Computed values

## α-cristobalite SiO2(101) with 2.4 OSiMe3 and 2.4 OH per nm², etch step (*O)Si(CH3)3 + HCl(g) + H2O(g) → (*O)SiCl(CH3)2 + CH4(g) + H2O(g) (HCl replacing CH3, with H2O as the proton's relay), 1.63 nm² cell
rev-vdW-DF2//r2SCAN+rVV10 results
remark: not checked against measurements
co-adsorption energy of both molecules before reaction (negative if bound): -1.22 eV
reaction energy (from the separated reactants to the separated products): -1.21 eV
reaction energy (from the separated reactants to the adsorbed products, before desorption): -1.67 eV
desorption energy of both gaseous products: 0.46 eV